Simulation summary

r2SCAN on HSE06 geometries predicts that a vacancy of C next to a vacancy of Si in 3C-SiC (space group F-43m) (3C polytype, charge 0, spin 1, about C3v symmetry, nucleus: C with 4 Si at 1.88 to 1.91 Å, 2.98 Å from the atom with the most spin, mean of 3 alike) (remark: in a test radical the isotropic part was over 25% off the all-electron value) has a carbon-13 contact hyperfine coupling of 6.15 MHz and a ¹³C anisotropic hyperfine parameter b (A∥ = a + 2b) of 1.47 MHz.